compound & symmetry & system & functional & result \\
\hline
Li3BiSn2O8 & P43212 & (001) surface, on: anion & DFT-r2SCAN & adsorption energy of H on an anion -2.43 eV \\
Co₅Ta₂Si₂O₁₄ & P1̄ & - & r2SCAN+U+rVV10 & bulk modulus 83 GPa \\
Ti₃ON₃ & I4̄3m & - & DFT-r2SCAN & shear modulus 125 GPa; Young's modulus 304 GPa \\
KSc₂₄Te₂₇ & P6̄2m & - & r2SCAN+rVV10 & elongation of the equilibrium shape 1; flatness of the equilibrium shape 3.23; share of the equilibrium shape on its main form of face 64 %; mean surface energy of the equilibrium shape 0.40 J/m²; formation energy of a 5 nm particle -1.252 eV per atom; sphericity of the equilibrium shape 0.72 \\